Simulation summary

Calculations on a (1 0 0) slab of Mg2CdZnSe4 (I-42m, #121) (5.9-Å-thick slab) with PBEsol yield an electron affinity of 4.92 eV. Calculations on the (001) surface of CrNiP (Pnma) (6.7 Å film) with optPBE-vdW (remark: not the ground state) yield a calculated band gap of 0.00 eV. Calculations on antimony replacing mercury in AgHg2AlS4 (I-42m, #121) (sublattice concentration 1/8) with r2SCAN yield a lattice constant a of 5.884 Å, a lattice constant c of 11.12 Å, a mean distance from the doped site to its 4 nearest neighbours of 2.673 Å and a change in volume per atom of 2.209 %. With rVV10, we obtain for α-SnO (P4/nmm, #129) a density of states within about 0.4 eV of the Fermi level of 0.029 states/eV per atom. With r2SCAN, we obtain for BiSO (I4/mmm) a hole mass (harmonic mean over directions) of 0.323 m_e. With HSE06, we obtain for a (1 0 0) slab of Ti2Co2Cu (P4/mbm, #127) (10.0-Å-thick slab) a work function of 3.87 eV. Calculations on MgLa2VO6 (R-3, #148) with PBEsol+DMFT yield a largest lasting moment of a d shell in the paramagnet of 0.968 μB and a largest instantaneous moment of a d shell of 1.519 μB. With SCAN+rVV10, we obtain for Pt2Cu4Al (Cm, #8) a calculated band gap of 0.00 eV. With r²SCAN-L, we obtain for L21 MnCo2Sn a density of states within about 0.4 eV of the Fermi level of 0.405 states/eV per atom, a spin polarisation near the Fermi level of 54.19 % and a largest spin moment on one atom of 3.253 μB. Measurements on it find an ordered moment of 3.6 μB (L2_1, for Mn). With GFN1-xTB (tight binding), we obtain for a neutral molybdenum-on-selenium antisite defect (site 1 of 4) in WTiMo2Se8 (Imm2, #44) (24 atoms per supercell) (remark: doubtful: the cells may differ in a second way, such as a distortion that only some of them made, so their differences needn't come from the stated change) a density of states within about 0.4 eV of the Fermi level of 0.536 states/eV per atom. Calculations on a neutral rhodium vacancy in Ti4RhPd (P4/mmm, #123) (54 atoms per supercell) with rev-vdW-DF2 yield a density of states within about 0.4 eV of the Fermi level of 0.773 states/eV per atom. With r2SCAN, we obtain for Mn6Co6WGe5 (P-62m) (far pair) (remark: doubtful: it includes the strain energy of another functional's geometry) an interaction energy of the pair (negative for attraction) of -0.293 eV. With HSEsol, we obtain for Mg2IrZn2 (C2/c, #15) a density of states within about 0.4 eV of the Fermi level of 0.279 states/eV per atom. Calculations on the (001) surface of HfVO4 (P21/c) (14.6 Å film) with HSE06 yield an electron affinity of 4.21 eV. With r²SCAN+rVV10, we obtain for the neutral silicon self-interstitial in HfCoSi (P4/nmm, #129) (relative to the pure elements, supercell of 24 atoms) a formation energy of 3.25 eV. Calculations on Hf4NbVGe4 (P4/m, #83) with r2SCAN yield a density of 10.83 g/cm³, a mean distance to the nearest neighbour of 2.617 Å, a lattice constant a of 6.825 Å, a lattice constant c of 3.780 Å, a mean distance from Nb to its 4 nearest neighbours of 2.708 Å and a mean distance from V to its 4 nearest neighbours of 2.633 Å.